Simulation summary

Compound  System  Functional  Result
INT3 of Si-O bond hydrolysis in the Si(OH)3-OSi(OH)3 cluster model of SiO2 in water  6 further explicit waters, in pure water, associative path; at this point: adduct  B3LYP-D4/C-PCM  Si–O distance to the leaving group 1.952 angstrom
second intermediate in the aqueous cleavage of the Si-O bond of SiF3-OHf(OH)3 (a cluster model of a silicate of Hf) by water (helped by H3PO4)  3 further explicit waters, etchant at 1 mol/L, associative path; at this point: adduct  B3LYP-D4/C-PCM  Si–O distance to the leaving group 1.695 angstrom
third intermediate in the aqueous cleavage of the Si-O bond of Si(OH)3-OH by HF with H3PO4  3 further explicit waters, etchant at 1 mol/L, its parts already together, associative path; at this point: adduct  B3LYP-D4/C-PCM  Si–O distance to the leaving group 1.872 angstrom; Si–F distance to the incoming group 1.694 angstrom; ∠(new bond, bond to LG) 179 degrees